Simulation summary

We ran r2SCAN+rVV10 on a two-dimensional crystal of HfZrSnSe6 and found that its ionization potential is 6.18 eV.

We ran GGA-PBE on a two-dimensional crystal of GeSnO2 and found that its ionization potential is 5.15 eV.

When a two-dimensional crystal of In3SbSe6 is calculated with r2SCAN+rVV10 (remark: doubtful), the ionization potential is 5.93 eV.

We ran HSE03 on a two-dimensional crystal of Ge2PBr and found that its ionization potential is 5.58 eV.

We ran HSE06@PBE on a two-dimensional crystal of BiSb3Se4Te2 and found that its ionization potential is 5.76 eV.

When a sheet of ZnSeO4 is calculated with HSE06@PBE, the ionization potential is 9.41 eV.

When a two-dimensional crystal of GeSc2Te4 is calculated with r²SCAN (remark: doubtful: this method may have relaxed the cell to another structure than the given one), the ionization potential is 4.90 eV.

We ran HSEsol on a two-dimensional crystal of SnGeS4 (uniaxial strain of -1% in the sheet plane, transverse to the shortest primitive vector) and found that its ionization potential is 7.18 eV.

When a two-dimensional crystal of Sn2STe (isotropic in-plane strain of +1%) is calculated with GGA-PBE, the ionization potential is 4.21 eV.

We ran DFT-LDA on a two-dimensional crystal of SnAsSe3 and found that its ionization potential is 5.28 eV.

We ran r2SCAN+SOC on a sheet of GeSnSSe3 (remark: doubtful) and found that its ionization potential is 6.21 eV.

When a two-dimensional crystal of SnI2 (constrained to the GeI2 lattice) is calculated with MS2, the ionization potential is 5.57 eV.

When a two-dimensional crystal of Zr2PtSe6 is calculated with HSE, the ionization potential is 5.63 eV.

When a sheet of GaSe is calculated with GGA-PBEsol, the ionization potential is 5.60 eV.

We ran GGA-PBE on a sheet of GdYBr6 (+1% biaxial strain in its plane) and found that its ionization potential is 7.57 eV.

We ran HSE06@PBE on a sheet of WSSe (+3.2% biaxial strain in its plane) (remark: doubtful) and found that its ionization potential is 5.13 eV.

When a two-dimensional crystal of SnBiSbSe4 is calculated with GGA-PBEsol (remark: doubtful), the ionization potential is 5.50 eV.

When a two-dimensional crystal of HfSeO is calculated with GGA-PBEsol (remark: doubtful), the ionization potential is 3.60 eV.

We ran vdW-DF-cx on a two-dimensional crystal of BiSbTe3 (isotropic in-plane strain of +1%) (remark: doubtful) and found that its ionization potential is 5.26 eV.

We ran GGA-PBE on a two-dimensional crystal of SnGeSe2 (uniaxial strain of +1% parallel to the shortest primitive vector) (remark: doubtful: the k-points may have missed a band edge, or a crossing of bands) and found that its ionization potential is 4.80 eV.

We ran PW91 on a sheet of InS (+0.5% biaxial strain in its plane) and found that its ionization potential is 5.78 eV.

We ran HSE on a two-dimensional crystal of WMoSe4 and found that its ionization potential is 5.59 eV.

We ran HSE on a two-dimensional crystal of CuInP2Se6 and found that its ionization potential is 5.74 eV.

We ran GGA-PBEsol on a two-dimensional crystal of GaS (uniaxial strain of +0.8% parallel to the shortest primitive vector) and found that its ionization potential is 6.22 eV.